DFT results

trigonal MgSc5S6 [P-3m1] / DFT-r2SCAN / magnetic moment 0.00 μB/atom
CsNaCaI3Br [Pmc21] / DD-RSH-CAM with spin-orbit coupling / computed minimum direct energy gap less the fundamental gap with the dielectric-dependent range-separated hybrid DD-RSH-CAM 0.00 eV
(BF3)(SOClF)(CF4)2 [P1], (100) surface / r2SCAN+D4 / surface formation energy 0.07 J m⁻²
monoclinic ZnCo2O4 [P2/m] / r2SCAN, quasi-harmonic to first order / α_V/3 at 300 K (r2SCAN) 10.6 ppm/°C / mean α_L (r²SCAN, 300–1000 K) 12.1 ppm/°C / thermodynamic Gruneisen parameter γ_th at T = 300 K from the r2SCAN meta-GGA 1.63 / thermal pressure coefficient αK_T at 300 K calculated with r²SCAN 5.13 MPa/K
tetragonal LiAgSe [P4/nmm] / r2SCAN+D4 / bulk modulus B_0 48 GPa
orthorhombic PtAu3H2 [Cmcm] / r2SCAN+D4 / bulk modulus B_0 91 GPa
EuCuIn4 [Cmcm] / DFT-r2SCAN / bulk modulus B_0 55 GPa
orthorhombic Ba3GeO [Pnma] / DFT-r2SCAN / enthalpy of formation -1.52 eV per atom